First-principles data

r²SCAN predicts that triclinic LiEuAs2O7 (No. 1) has a magnetisation of 0.44 T.
r2SCAN+rVV10 predicts that triclinic C9H7FeO4 (No. 2) has a distance to the next valence band of 0.46 eV.